First-principles data

Formula, Symmetry, Case, Functional, Result
TaN, -, "(11-20) surface slab, thickness ~7 Å, V replacing the outermost Ta atoms", DFT-PBEsol, mean NN distance 2.084 angstrom; height difference Δz between the highest and lowest atoms 5.428 angstrom; substituent–host nearest-neighbor distance in the film 1.957 angstrom
PdPtTe2, P-3m1, "(11-20) surface, t_film = 8.4 Å", DFT-PBEsol, mean NN distance 2.672 angstrom; extent of the slab's atomic coordinates along the surface normal 6.345 angstrom; separation of the closest pair of atoms 2.625 angstrom
Y3C2I, P-3m1, "(11-20) surface, 3.7 Å film", DFT-PBE, mean NN distance 2.408 angstrom; extent of the slab's atomic coordinates along the surface normal 2.879 angstrom; separation of the closest pair of atoms 2.204 angstrom
α-NaFeO2-type KBiS2, -, "(11-20) surface, t_film = 6.2 Å", DFT-r2SCAN, mean NN distance 2.861 angstrom; extent of the slab's atomic coordinates along the surface normal 4.541 angstrom; separation of the closest pair of atoms 2.701 angstrom